Computed values

Ta migration in bulk Ru
functional: r²SCAN
remark: this method missed its lab check
energy of the substitutional Ta above the most stable state of Ta there: 0.00 eV
energy of the pair of substitutional Ta and a vacancy on Ru sites above the most stable state of Ta there: 2.72 eV

Ta diffusion along the coincidence interface of Ru(0001) with Ta-terminated WC-type TaN(0001), matched at 16:13 surface cells, rotated by 13.9°, TaN strained by 2.2% and 2.2%
functional: RPBE
remark: the same calculation in r2SCAN missed its lab check; an idealized interface
energy of the substitutional Ta above the most stable state of Ta there: 0.00 eV

Ta diffusion along the Σ7 (321)[-111] symmetric tilt grain boundary in fcc Rh
functional: r²SCAN
remark: this method missed its lab check
energy of the substitutional Ta above the most stable state of Ta there: 0.00 eV
energy of the pair of substitutional Ta and a vacancy on Rh sites above the most stable state of Ta there: 0.98 eV